DFT results

According to DFT-r2SCAN, Zr$_2$Rh$_5$Pt (Pbam, No. 55) has a field gradient Vzz (Pt) of -9.45 ×10²¹ V/m² and a field gradient's asymmetry (Pt) of 0.12. According to DFT-r2SCAN, BaSrLa$_2$Ir (P4/mmm, No. 123) has a field gradient Vzz (La) of -8.95 ×10²¹ V/m², a field gradient's asymmetry (La) of 0.43, a quadrupole coupling size (La) of 44.6 MHz and a highest NQR line (La) of 9.37 MHz.